Within revPBE, kotoite-type magnesium orthoborate is found to have an optical permittivity ε<sub>opt</sub> of 2.87. KDP-type ammonium dihydrogen arsenate was studied in DFT (r2SCAN), where its optical permittivity ε<sub>opt</sub> equals 2.47. Within DFT (LDA), barium zinc fluoride (space group Cmc2<sub>1</sub>, orthorhombic) is found to have an optical permittivity ε<sub>opt</sub> of 2.63. LiMnPO4 (space group Pnma) was studied in HSEsol, where its optical permittivity ε<sub>opt</sub> equals 2.84. Within PBE0, wulfenite (lead molybdate) is found to have an optical permittivity ε<sub>opt</sub> of 4.48. Measurements on GaN (P63mc) find an electronic permittivity of 5.5. wurtzite gallium nitride (space group P6<sub>3</sub>mc, hexagonal) was studied in BLYP, where its optical permittivity ε<sub>opt</sub> equals 6.08. Experimentally, ZnS (F-43m) has an electronic permittivity of 5.35 (zincblende). Within HSEsol, zinc-blende ZnS (space group F-43m) is found to have an optical permittivity ε<sub>opt</sub> of 5.25. Within PBEsol+U, Ba3NiSb2O9 (space group P63mc) (on the r2SCAN+D3 structure) (remark: on the structure from r²SCAN+D3) is found to have an optical permittivity ε<sub>opt</sub> of 4.77. In experiments on LiBr (Fm-3m), the electronic permittivity is 3.2 (square of refractive index). Within r2SCAN with independent particles and G0W0's gap, rock-salt lithium bromide (r²SCAN-relaxed geometry) is found to have an optical permittivity ε<sub>opt</sub> of 3.00. Sr<sub>2</sub>InNbO<sub>6</sub> (space group P2<sub>1</sub>/c, monoclinic) (using r2SCAN+D4 cell and atomic positions) was studied in DFT (r2SCAN), where its optical permittivity ε<sub>opt</sub> equals 4.32. Within r2SCAN0, Ag<sub>6</sub>Mo<sub>10</sub>O<sub>33</sub> (space group P-1, triclinic) is found to have an optical permittivity ε<sub>opt</sub> of 4.07. Within DFT (PBEsol), Be3Al2Si6O18 (space group P6/mcc) (on the r2SCAN structure) (remark: on the structure from r²SCAN) is found to have an optical permittivity ε<sub>opt</sub> of 2.55. Within DFT (PBE), (NH<sub>4</sub>)<sub>6</sub>Sb<sub>4</sub>(SO<sub>4</sub>)<sub>3</sub>F<sub>12</sub> (space group P3, trigonal) (remark: it relaxed far from the starting structure) is found to have an optical permittivity ε<sub>opt</sub> of 2.51. When TlCl (Pm-3m) is measured, the electronic permittivity is 5.1 (square of refractive index). CsCl-type thallium(I) chloride (using the r2SCAN-rVV10 relaxed structure) was studied in r2SCAN+rVV10 with independent particles and r2SCAN+rVV10's gap, where its optical permittivity ε<sub>opt</sub> equals 5.48. ScF3 (space group Pm-3m) was studied in r2SCANh, where its optical permittivity ε<sub>opt</sub> equals 2.05. praseodymium calcium oxyborate (space group Cm, monoclinic) (using r2SCAN+D4 cell and atomic positions) was studied in DFT (r2SCAN), where its optical permittivity ε<sub>opt</sub> equals 3.06. Ca2ZnSi2O7 (space group P-421m) (on the r2SCAN+D4 structure) was studied in DFT (r2SCAN), where its optical permittivity ε<sub>opt</sub> equals 2.89. barium magnesium fluoride (space group Cmc2<sub>1</sub>, orthorhombic) was studied in B3LYP, where its optical permittivity ε<sub>opt</sub> equals 2.13. Within r2SCAN+D3, barium pentatitanate (space group P2<sub>1</sub>/c, monoclinic) is found to have an optical permittivity ε<sub>opt</sub> of 5.43. Within DFT (LDA), wolframite-type magnesium molybdate (space group P2/c, monoclinic) is found to have an optical permittivity ε<sub>opt</sub> of 4.93. When MgF2 (P42/mnm) is measured, the electronic permittivity is 1.91 (rutile). Within hybrid DFT (HSE06), tetragonal magnesium fluoride is found to have an optical permittivity ε<sub>opt</sub> of 1.92. Experimentally, NaI (Fm-3m) has an electronic permittivity of 2.96 (squared refractive index extrapolated from visible to infinite wavelength). NaI (space group Fm-3m) was studied in r2SCAN0, where its optical permittivity ε<sub>opt</sub> equals 3.05. tetragonal barium tungstate was studied in PBE0, where its optical permittivity ε<sub>opt</sub> equals 3.12. As measured, InP (F-43m) has an electronic permittivity of 9.61 (cubic). cubic indium phosphide (space group F-43m, cubic) (using the r2SCAN-rVV10 relaxed structure) was studied in hybrid DFT (HSE06) (remark: on the structure from r²SCAN+rVV10), where its optical permittivity ε<sub>opt</sub> equals 9.07. Measurements on CsI (Pm-3m) find an electronic permittivity of 3 (table mostly at 300 K). CsCl-type cesium iodide was studied in revPBE+D3, where its optical permittivity ε<sub>opt</sub> equals 3.22. Ag2MoO4 (space group Fd-3m) (on the r2SCAN+rVV10 structure) was studied in DFT (r2SCAN), where its optical permittivity ε<sub>opt</sub> equals 4.93. rock-salt calcium sulfide was studied in HSEsol, where its optical permittivity ε<sub>opt</sub> equals 4.56. As measured, Si (Fd-3m) has an electronic permittivity of 11.9 (optical frequency). diamond cubic silicon (space group Fd-3m, cubic) was studied in DFT (PBEsol), where its optical permittivity ε<sub>opt</sub> equals 13.3. Within revPBE+D3, double perovskite Ca<sub>2</sub>AlNbO<sub>6</sub> is found to have an optical permittivity ε<sub>opt</sub> of 4.56. beryllonite (sodium beryllium phosphate) (space group P2<sub>1</sub>/c, monoclinic) was studied in BLYP, where its optical permittivity ε<sub>opt</sub> equals 2.47. Within DFT (r2SCAN), Al2Mo3O12 (space group P21/c) (on the r2SCAN+rVV10 structure) is found to have an optical permittivity ε<sub>opt</sub> of 3.15. Experiment gives MgS (Fm-3m) an electronic permittivity of 5.11 (rock-salt). rock-salt magnesium sulfide (space group Fm-3m, cubic) was studied in HSEsol, where its optical permittivity ε<sub>opt</sub> equals 5.01.